A substitutional Ga impurity at the Cd site in tetragonal tin cadmium selenide (SnCdSe₂) [P4/mmm, no. 123] (1 in 8) was studied in TPSS, where its density of states within about 0.4 eV of the Fermi level equals 0.192 states/eV per atom.

Within revPBE, a neutral Ti vacancy (next to 3 C and 3 N) in rhombohedral Ti₄C₃N [R3̄m, no. 166] (32-atom cell) is found to have a density of states within about 0.4 eV of the Fermi level of 0.217 states/eV per atom.

A neutral Ge vacancy (next to 3 Si and 1 Sn) in SnGe5Si2 [P3m1] (32-atom cell) was studied in r²SCAN, where its density of states within about 0.4 eV of the Fermi level equals 0.197 states/eV per atom.

trigonal scandium indium gallium selenide (ScInGa₂Se₆) [P3̄m1, no. 164] was studied in PBE, where its density of states within about 0.4 eV of the Fermi level equals 0.342 states/eV per atom.

Within r²SCAN, Cs substituting for Ba in Ba2ZrRuO6 [P4/mmm] (1 in 8) is found to have a density of states within about 0.4 eV of the Fermi level of 0.194 states/eV per atom, a spin polarisation near the Fermi level of -67.64 % and a largest spin moment on one atom of 1.359 μB.

Substitutional Mn in cubic technetium (Tc) [Fm3̄m, no. 225] (1 in 27) was studied in PBE, where its density of states within about 0.4 eV of the Fermi level equals 1.096 states/eV per atom, its spin polarisation near the Fermi level equals 0.09 %, its net spin moment of the cell equals 1.241 μB and its largest spin moment on one atom equals 2.087 μB.

A substitutional Zn impurity at the Al site in rhombohedral intermetallic TiNbRu₄Al₂ [R3̄m, no. 166] (1 in 8) was studied in PBE (remark: doubtful), where its density of states within about 0.4 eV of the Fermi level equals 0.537 states/eV per atom.

A substitutional C impurity at the B site in perovskite-type LaRh₃B (1 in 8) was studied in r²SCAN (remark: doubtful), where its density of states within about 0.4 eV of the Fermi level equals 0.480 states/eV per atom.

Within r²SCAN, neutral interstitial O in cubic Rb₂SbCl₆ [Fm3̄m, no. 225] (36-atom cell) (remark: doubtful: the average over energy may be far from the value at the Fermi level itself, and can even change the other way) is found to have a density of states within about 0.4 eV of the Fermi level of 0.157 states/eV per atom.

A neutral Cu vacancy in infinite-layer CaCuO₂ (32-atom cell) was studied in PBE+U, where its density of states within about 0.4 eV of the Fermi level equals 0.186 states/eV per atom.

A neutral Li vacancy (site 1 of 6) in orthorhombic intermetallic Li₇Sn₂ [Cmmm, no. 65] (36-atom cell) was studied in r²SCAN, where its density of states within about 0.4 eV of the Fermi level equals 0.158 states/eV per atom.

A substitutional Ru impurity at the Ir site in tetragonal intermetallic IrCuAl₄ [I422, no. 97] (1 in 4) was studied in PBEsol, where its density of states within about 0.4 eV of the Fermi level equals 0.425 states/eV per atom.

orthorhombic tantalum niobium germanide (Ta₂NbGe₆) [C222, no. 21] was studied in PBEsol, where its density of states within about 0.4 eV of the Fermi level equals 0.337 states/eV per atom and its energy of mixing from TaGe2 and NbGe2 in the P6222 structure equals -1.191 meV/atom.

Within PBE, a substitutional Ga impurity at the Pt site in tetragonal intermetallic IrPt₄ [I4/m, no. 87] (25% Ga) is found to have a density of states within about 0.4 eV of the Fermi level of 0.964 states/eV per atom.

A substitutional Ag impurity at the Au site (next to 2 Au, 3 In and 4 Sn) in orthorhombic intermetallic Au₄In₃Sn [Pmm2, no. 25] (25% Ag) was studied in PW91, where its density of states within about 0.4 eV of the Fermi level equals 0.347 states/eV per atom.

Neutral interstitial H in L12 Cu₃Au (32-atom cell) was studied in PBE, where its density of states within about 0.4 eV of the Fermi level equals 0.295 states/eV per atom.

Within optB86b-vdW, a neutral B vacancy in HfTiB4 [P6/mmm] (24-atom cell) is found to have a density of states within about 0.4 eV of the Fermi level of 0.256 states/eV per atom.

Within PBE, a neutral Al-on-Sn antisite in rhombohedral intermetallic Ti₄Mo₂AlSn [R3̄m, no. 166] (32-atom cell) is found to have a density of states within about 0.4 eV of the Fermi level of 0.645 states/eV per atom.

Neutral interstitial Cu in tetragonal barium iron niobate (Ba₂FeNbO₆) [P4/mmm, no. 123] (30-atom cell) was studied in PBEsol (remark: not the ground state), where its density of states within about 0.4 eV of the Fermi level equals 0.242 states/eV per atom, its spin polarisation near the Fermi level equals -42.13 %, its net spin moment of the cell equals 11.61 μB and its largest spin moment on one atom equals 3.143 μB.

Within PBE+D3(BJ), monoclinic WMo₃S₄Te₄ [Pm, no. 6] (remark: doubtful: the average over energy may be far from the value at the Fermi level itself, and can even change the other way) is found to have a density of states within about 0.4 eV of the Fermi level of 0.354 states/eV per atom.

Within LDA, a neutral C vacancy in orthorhombic Ta₂W₂CN₃ [Cmm2, no. 35] (32-atom cell) is found to have a density of states within about 0.4 eV of the Fermi level of 0.311 states/eV per atom.

A substitutional W impurity at the Ti site (next to 6 N) in rhombohedral Ti₂CN [R3̄m, no. 166] (25% W) was studied in TPSS, where its density of states within about 0.4 eV of the Fermi level equals 0.338 states/eV per atom.

A neutral N vacancy in rock-salt indium nitride [Fm3̄m, no. 225] (32-atom cell) was studied in r²SCAN+D4, where its density of states within about 0.4 eV of the Fermi level equals 0.101 states/eV per atom.

Within r²SCAN+D3(BJ), a substitutional Al impurity at the W site (next to 3 S and 3 Se) in monoclinic NbW₂S₄Se₂ [Cm, no. 8] (25% Al) is found to have a density of states within about 0.4 eV of the Fermi level of 0.325 states/eV per atom.

Within LDA, a substitutional Zn impurity at the Al site in vanadium aluminum carbide MAX phase (12.5% Zn) is found to have a density of states within about 0.4 eV of the Fermi level of 0.527 states/eV per atom.

A neutral Si-on-vanadium antisite in A15 trivanadium silicide (32-atom cell) was studied in r²SCAN, where its density of states within about 0.4 eV of the Fermi level equals 0.977 states/eV per atom.

trigonal Ta₄NbVC₂N₄ [P3m1, no. 156] was studied in PBEsol, where its density of states within about 0.4 eV of the Fermi level equals 0.421 states/eV per atom.

Within WC, orthorhombic intermetallic CoCu₃ [Cmcm, no. 63] is found to have a density of states within about 0.4 eV of the Fermi level of 0.736 states/eV per atom, a spin polarisation near the Fermi level of -55.73 % and a largest spin moment on one atom of 1.528 μB.

Within RPBE+U, rutile vanadium dioxide [P4₂/mnm, no. 136] is found to have a density of states within about 0.4 eV of the Fermi level of 0.651 states/eV per atom.

rock-salt hafnium carbide was studied in PW91, where its density of states within about 0.4 eV of the Fermi level equals 0.145 states/eV per atom.

Within PBEsol, monoclinic B₄Ge [Cm, no. 8] is found to have a density of states within about 0.4 eV of the Fermi level of 0.100 states/eV per atom.

Within r²SCAN, an ultrathin sheet of tantalum tin sulfide (TaSnS₄) is found to have a density of states within about 0.4 eV of the Fermi level of 0.324 states/eV per atom.